DFT results

Task: estimate the PET-OMAD-S (machine-learned potential) result for chalcopyrite BCuSe<sub>2</sub> (at 6 GPa).
Answer: atomic volume 15.7 Å^3/atom